First-principles data

| Compound | System | Method | Remark | Result |
|---|---|---|---|---|
| α-gallium nitride | H interstitial, charge 0, spin 1/2, about C3v symmetry, nucleus: N with 4 Ga at 1.94 to 1.95 Å, 5.18 Å from the atom with the most spin, mean of 3 alike | r²SCAN on HSE06 geometries | this charge is never the stable one | ¹⁴N quadrupole coupling constant e²qQ/h 0.06 MHz; Voronoi spin population of the atom 0.007 electrons |
| gas-phase dissociation ZnMe2(py)⁺ → ZnMe2 + pyridine⁺ | py: pyridine | ωB97M-V//ωB97X-D3(BJ) | not checked against measurements | ΔE_diss(0 K) 2.07 eV |
| amorphous InGaZnO4 | Zn atom (bonded to 5 O; to 4 O without the defect; 3.93 Å from the defect) at interstitial H (charge -1; as a hydroxyl; nearest metals Ga at 2.2 Å, Zn at 2.3 Å, Ga at 2.7 Å, Ga at 2.7 Å and In at 3.0 Å) | r2SCAN | such values missed their lab check; a learned potential made the glass; metals trap two of the electrons, and in HSE06 such forms are almost never as stable as charge +1 | electric quadrupole interaction constant C_Q(⁶⁷Zn) 27.6 MHz; EFG asymmetry parameter η 0.44 |
| the gas-phase ion-pair formation e⁻ + InCl3(PMe3) → InCl2(PMe3)⁺ + Cl⁻ + e⁻ | - | PBE0-D3(BJ)//ωB97X-D3(BJ) | not checked against measurements | 0 K thermochemical threshold energy 6.76 eV |
| CH2NH2* → CHNH2* + H* on the Al-terminated θ-CuAl2(001) surface | - | harmonic transition-state theory on r²SCAN+rVV10//rev-vdW-DF2 | the same calculation in rev-vdW-DF2 missed its lab check on barriers | decadic logarithm of the forward rate coefficient in s⁻¹ at 200 °C -0.2; decadic logarithm of the forward rate coefficient in s⁻¹ at 300 °C 2.1; decadic logarithm of the forward rate coefficient in s⁻¹ at 400 °C 3.7; log10 of the site-normalized backward rate constant in s⁻¹ at unit coverages, 300 °C -0.4 |
| O interstitial in amorphous In-Ga-Zn-O (In:Ga:Zn = 3:1:1) | at a site where it rests at charge 0 as a peroxide ion, with O bonded to Ga at 1.95 Å, Zn at 2.14 Å, In at 2.30 Å, and O bonded to Zn at 2.09 Å, In at 2.26 Å, In at 2.43 Å | DD-PBE0 | a learned potential made the glass; not checked against measurements, and a related check on crystals missed; a single hole may be bound too weakly; one site in one model; includes a lasting rearrangement of the glass | effective U parameter (correlation energy) -0.78 eV |
| dried amorphous SiO2, with strained, exposed Si and 1.4 free OH per nm² | C atom (in C4H10N; bonded to 2 H, N and C; one of 2 alike) of reacted SiH2(NEt2)2 (split into C4H12NSi (on O) and C4H10N (on Si)), coverage 0.69 per nm² | r²SCAN ΔSCF on r²SCAN+rVV10 geometries | its lab check passed, but had no case like this; one small patch, and a learned potential made the glass; the surface is metastable, as it has a lower form; other products may be lower | C 1s XPS peak position on a binding-energy scale zeroed at the adsorbate-free surface's vacuum level and calibrated with one measured line 291.21 eV |
| first intermediate in the aqueous cleavage of the Si-O bond of Si(OH)2-O in the ring Si(OH)2O(Si(OH)2O) (a cluster model of strained SiO2) by water (helped by H3PO4) | 3 further explicit waters, etchant at 1 mol/L, associative path; at this point: adduct | ωB97M-V/SMD//B3LYP-D4 | - | Wiberg bond index of the Si–O bond to the leaving group 0.62; intrinsic atomic orbital (IAO) charge on the Si center 1.88 e; IAO atomic charge on the departing O atom -1.02 e |